Simulation summary

| Formula | Space group | Theory | Result |
|---|---|---|---|
| C10H16N2S2 | C2/c | HSE06 | theoretical smallest valence-to-conduction band separation at the same k-point 4.06 eV; theoretical fundamental gap including spin–orbit effects 4.05 eV |
| C13H14N3O4P | C2 | HSE06 | theoretical smallest valence-to-conduction band separation at the same k-point 3.33 eV; theoretical fundamental gap including spin–orbit effects 3.33 eV |
| orthorhombic BaLaON | Pca2$_{1}$ | HSE06 | theoretical smallest valence-to-conduction band separation at the same k-point 2.20 eV; theoretical fundamental gap including spin–orbit effects 2.08 eV |
| rhombohedral LiPaNS | R$\bar{3}$m | HSE06 | theoretical smallest valence-to-conduction band separation at the same k-point 0.71 eV |